crystal, symmetry, case, functional, remark, result
"a 3-atom Nb cluster on hydroxylated monoclinic HfO2(-111), with 2.3 terminal OH and 2.3 bridging OH per nm²", -, "lowest form found, unreacted with the surface", r²SCAN+rVV10, this method missed its lab check; may include a change of the surface itself; rests on an intact structure that is metastable against reacting with the surface, "average adatom–adatom binding energy per atom of the cluster, isolated-adatom reference (positive = attractive) 1.27 eV; ΔE for detaching one adatom to infinite separation on the surface 1.85 eV; formation energy per atom with respect to bulk metal 2.70 eV; Eb = (E_slab + n E_atom − E_cluster/slab)/n 4.06 eV"
β-Si3N4(0001) with 6.0 F and 6.0 NH per nm², -, "ligand transfer F* + SiCl(CH3)3 → Cl* + SiF(CH3)3, which hands Cl to a top Si atom (originally bonded to 3 N and 1 F), 1.50 nm² cell", ωB97M-V//r²SCAN+rVV10, not checked against measurements, "reactant adsorption energy before reaction (negative means binding) -0.49 eV; net reaction energy including product desorption, relative to the separated reactants 0.22 eV; ΔE from separated reactants to adsorbed products, prior to desorption -0.39 eV; desorption energy of the volatile product 0.62 eV"
β-phase Ga2O3 (010) facet with a hydroxyl layer of 5.8 terminally bound and 5.8 bridge-bonded OH per nm², -, "surface Ga atom (bonded to 5 O, and to Br of the adsorbate; 1.7 Å below the adsorbate-free surface's top heavy atom) beside reacted HBr (split into Br (on Ga) and H (on O)), surface concentration Γ = 0.73 nm⁻²", r²SCAN ΔSCF on r²SCAN+rVV10 geometries, "its lab check passed, but had no case like this; its calibration, in a metal, may not carry over; other products may be lower", "EB(Ga 2p3/2) (adsorbate-free surface E_vac = 0, calibrated to one experimental line) 1122.50 eV"
clean Rh(111), -, "C atom (bonded to 3 H and N; one of 3 alike) of intact adsorbed AlH3(NMe3), surface concentration Γ = 1.01 nm⁻²", RPBE ΔSCF on r²SCAN+rVV10 geometries, "its lab check passed, but had no case like this; partly dissociated, with a bond stretched by over 18%; the hole is probably overscreened in this small cell; a charge-transfer final state, so the main line may lie higher", "C 1s binding energy (referenced to the Fermi level, calibrated to one measured line) 287.47 eV"
"Si0.25Ge0.75(001) 2×1 surface with spectator H adatoms away from the reaction site, its in-plane lattice fixed to that of Si (−3.0% strain)", -, "reaction Ge2H6(g) → GeH3* + GeH3* (dissociative adsorption) at the two atoms of one dimer (bare Si and bare Si), surface cell area 2.36 nm²", rev-vdW-DF2//r²SCAN+rVV10, r2SCAN+rVV10 missed its lab check on barriers; a lower path may exist; one random arrangement of the alloy, "transition-state energy relative to the adsorbed state 0.62 eV; ETS relative to separated reactants 0.12 eV; barrier for the reverse reaction 2.46 eV; overall barrier height, largest energy difference between any state and a later, higher one 0.62 eV"
monoclinic P21/c Hf0.25Zr0.75O2 with 12.5% cation-site Ga doping and 3.12% of O sites vacant for charge compensation, -, "zero pressure, one Zr21Hf7Ga4O62 SQS", HSE06, -, "average clamped static dielectric constant 18.2; lowest eigenvalue of the clamped static dielectric tensor 16.2; intermediate principal low-frequency dielectric constant at constant strain, ionic plus electronic 18.3; highest principal component of the static clamped-strain permittivity 20.2"
ligand redistribution SnH3Cl(g) + AlH3(g) → SnH4(g) + AlH2Cl(g), -, -, ωB97X-D3(BJ), -, S(TS) − S(separated reactants) at 298 K and 1 bar on the singlet spin surface -135.7 J/(mol K); zero-point energy correction to the activation enthalpy from separated reactants (singlet pathway) 9.0 kJ mol⁻¹
wurtzite Ga0.67Sc0.33N(0001) film sandwiched between V-terminated VN(111) electrodes under short-circuit conditions, -, "t = 8 cation layers, cation-ordered alloy (minority species in zigzag chains), VN (B1) strained to lattice-match the film, monodomain state", PBEsol on r²SCAN+rVV10 geometries, "the same calculation in HSE06 missed its lab check; an interface reacted; rough, as the potential in the film isn't linear", electron injection barrier at the electrode from which the polarization points away 0.94 eV; n-type Schottky barrier with polarisation pointing towards the interface 0.96 eV; hole injection barrier at the electrode from which the polarization points away 2.05 eV; EF − EV at the interface that the polarisation points towards 2.03 eV
F-43m ZnTe host with arsenic incorporated at 1.56% of the tellurium lattice positions (2.8×10²⁰ cm⁻³), -, "periodically repeated neutral impurity, at the pure host's r2SCAN+rVV10 lattice constants, SOC not included", LAK on r²SCAN geometries, the same calculation in HSE06 missed its lab check, "Burstein–Moss shift ΔEBM (undoped host, rigid bands, same hole concentration) 0.192 eV; optical m* (undoped host, RBA, same hole density p) 0.517 m₀; unscreened Drude plasma frequency of the pure host with equivalent rigid-band hole doping 0.861 eV"
Ge(100)-2×1 with the dangling bond of every dimer atom saturated by one H, -, "etch step (*Ge)2(*GeH)GeH + H2O(g) + H2O(g) → (*Ge)2GeH(OH) + *GeH2 + H2O(g) (H2O breaking the Ge-Ge dimer bond, with a second H2O as the proton's relay), 1.28 nm² supercell", HSE06-D3(BJ)//r²SCAN+rVV10 with a ωB97M-V cluster correction, not checked against measurements, simultaneous adsorption energy of both reactant molecules (below zero when bound) -0.62 eV
ordered Mg0.25Zn0.75Se, "P-43m, cubic", "Ir(Zn) center, chemically ordered alloy, growth conditions giving the lowest formation energy, Δμ(Ir) = 0 eV, Δμ(Zn) = -1.08 eV with respect to elemental Ir and Zn", r²SCAN with HSE06 band edges, an unsure finite-size correction; not checked against measurements, charge-state +3 formation energy (EF at the VB maximum) 1.36 eV
4H-SiC, "P63mc, hexagonal", "complex formed by interstitial fluorine and substitutional vanadium on the silicon site, 4H polytype, charge -1, spin 1/2, on the hexagonal site of Si, about Cs symmetry, nucleus: Si with 4 C at 1.85 to 1.90 Å, 3.1 Å from the atom with the most spin, mean of 2 alike", DD-PBE0 on HSE06 geometries, a mean over unlike nuclei or directions; the isotropic part lacks core polarization, ²⁹Si Fermi contact term -26.7 MHz; ²⁹Si anisotropic hyperfine parameter b (with A∥ = a + 2b) -1.65 MHz
alpha-cristobalite SiO2 (101) surface carrying 4.9 × 10¹⁴ single silanols/cm², -, "band of the O-H stretch of weakly hydrogen-bonded OH bonded to Si (the lower in wavenumber of 2 such; one mode per cell) at the reacting site after the step O-H* + HfCp2Me2 → O-Hf(C5H5)2Me* + CH4, 1.6 nm² supercell", r²SCAN+rVV10, the product may have lower forms, mean bond distance of the stretching bonds 0.969 Å; Cartesian force constant of the bonded pair projected onto the bond axis 45.3 eV/Å²; length of the H···C hydrogen bond 2.27 Å
clean NiSi(010) surface (indexed in Pnma with b as the shortest axis), -, "surface Si atom (bonded to 4 Ni and Si, and to C of the adsorbate; 0.2 Å above the adsorbate-free surface's top heavy atom) beside intact adsorbed HCHO, surface concentration Γ = 0.89 nm⁻²", r²SCAN ΔSCF on r²SCAN+rVV10 geometries, "its lab check passed, but had no case like this; the thin slab distorts; the surface is metastable, as it has a lower form", "Si 2p3/2 binding energy (referenced to the Fermi level, calibrated to one measured line) 99.22 eV; silicon 2p3/2 core-electron binding energy shift (ΔCEBE) from the same level in the substrate -0.34 eV; Si 2p3/2 initial-state shift vs. the substrate line -0.43 eV; Si 2p3/2 final-state shift vs. the substrate line 0.09 eV"
antipolar orthorhombic (Pbca) ZrO2 with Al on 12.5% of the cation sites and Mo on 6.25% of the cation sites, -, "stress-free, one quasi-random Zr26Al4Mo2O64 cell", HSE06 on r²SCAN+rVV10 geometries, not checked against measurements, calculated VBM–CBM gap (counting any defect levels) 3.2 eV
tetragonal SrTiO3, I4/mcm, "Hg on Ti's site, net spin 1 μB at charge +1 and 0 μB at charge 0, in a metastable form at charge +1", DD-r²SCAN, one charge is never the lowest (negative U); depends on the cell's size; may include a distortion of the host itself; such values missed their lab check, "vertical PL energy, conduction band electron captured by the defect at q = +1 1.37 eV; Franck-Condon photoionization energy for electron release from charge 0 3.44 eV; Eem for hole capture at q = 0 (vertical, if radiative) 0.31 eV; optical ionization energy (vertical) for hole detrapping from charge +1 2.38 eV"